First-principles data

Q: What does scalar-relativistic r2SCAN give for a pair of neutral Ru and Pb atoms in vacuum (spin-polarized (unrestricted), lowest state found)?
A: The N↑ − N↓ at 1 Å separation is 2, the N↑ − N↓ at 1.1 Å separation is 2, the N↑ − N↓ at 1.2 Å separation is 2, the N↑ − N↓ at 1.3 Å separation is 0.00, the N↑ − N↓ at 1.4 Å separation is 0.00 and the N↑ − N↓ at 1.5 Å separation is 0.00.

Task: estimate the rev-vdW-DF2//r2SCAN+rVV10 result for a freestanding WSe2 monolayer with adsorbed HCOOH (molecular adsorption, coverage 0.66 nm⁻²) (remark: not checked against measurements).
Answer: ΔE_ads (negative means binding) -0.21 eV

Q: What does r2SCAN+rVV10 give for the originally bare (0001) face of alpha-Al2O3 with 5.1 oxygen atoms removed per square nanometer and 2 Br put in place of each (periodic surface cell, 1.37 nm² in area) (remark: a rebuilt layer, which a real surface needn't reach)?
A: The ⟨q_Bader⟩, added Br, CN_Al = 1 is -0.78 e and the ⟨d(Br–Al)⟩ for added Br bonded to 1 Al is 2.264 Å.

Q: What does scalar-relativistic r2SCAN give for a pair of neutral He and Sr atoms in vacuum (stationary He atom bombarded by Sr at the stated lab energy, classical treatment, repulsive wall only, lowest state found) (remark: not checked against measurements)?
A: The Sn at 2289 eV is 326 eV Å², the Sn at 6867 eV is 465 eV Å², the Sn at 22891 eV is 571 eV Å² and the Sn at 68672 eV is 589 eV Å².

Q: What does r2SCAN+rVV10 give for Al0.67Sc0.33N, layered hexagonal, buckling suppressed by constraint, Ga dopant on 8.33% of cation sites (pinned to the wurtzite polymorph's (0001) surface mesh, biaxial in-plane strain of -1%, cation disorder from a single Al28Sc16Ga4N48 SQS)?
A: The mean atomic charge of Al from Bader analysis is 2.52 e, the mean atomic charge of Sc from Bader analysis is 1.85 e, the mean atomic charge of Ga from Bader analysis is 1.68 e and the mean atomic charge of N from Bader analysis is -2.22 e.

Task: estimate the r2SCAN+rVV10 result for bare W(110) following hydrogen adsorption, 7.1 × 10¹⁴ cm⁻² H added (periodic surface cell, 0.85 nm² in area).
Answer: initial mean Bader charge of surface W later bonded to 1 added H -0.07 e, mean net atomic charge (Bader) after modification, surface W with 1 added H neighbours 0.11 e, initial mean bond distance to back-bonded W neighbors, intact bonds, for surface W that takes up 1 added H 2.717 Å and mean bond distance from surface W carrying 1 added H to its back-bonded W neighbors, intact bonds, after modification 2.718 Å

Task: estimate the TASK result for Heusler Rh2CuSn (No. 225) (remark: not checked against measurements).
Answer: total Fermi surface area, summed over both spins 22.3 Å⁻², average Fermi velocity 7.66 ×10⁵ m/s and density of states at the Fermi level 0.383 states/(eV atom)

Task: estimate the DFT-r2SCAN result for hexagonal zirconium boride (No. 191).
Answer: ⟨q_Bader⟩ (Zr) 1.65 e and ⟨q_Bader⟩ (B) -0.83 e

Q: What does DFT-PBEsol give for perovskite SrTiO3 with 1 Ga for Ti and 1 Ta for Ti in 4 formula units (lowest arrangement found, stress-free, space group P4, pseudocubic axes a ≤ b ≤ c) (remark: not checked against measurements; functionals disagree on whether it's polar; the cell is polar, so this may be a frozen ferroelectric's response; omits the quantum motion that keeps real SrTiO3 non-polar; includes local shifts around the defects)?
A: The polarization estimated from nominal ionic charges is 5.5 μC cm⁻².

Q: What does HSE06 on r2SCAN+rVV10 geometries give for a bilayer of α-In2Se3-type Ga2S3 (fourfold side down) in AbBcA BcCaB stacking (sites labeled bottom to top, uppercase for anions and lowercase for cations) (remark: not checked against measurements)?
A: The calculated energy band gap is 1.1 eV.

Task: estimate the B2GP-PLYP-D3(BJ)//ωB97X-D3(BJ) result for the gas-phase dissociative ionization e⁻ + Zn(OiPr)2 → Zn(OiPr)⁺ + OiPr + 2 e⁻ (remark: not checked against measurements).
Answer: 0 K thermochemical threshold energy 11.76 eV

Task: estimate the optB88-vdW//rev-vdW-DF2 result for the reaction CH3C(CH2)N* → CH3C(CH)N* + H* on Mo(321) (remark: the same calculation in rev-vdW-DF2 missed its lab check).
Answer: activation energy from the adsorbed reactant 0.50 eV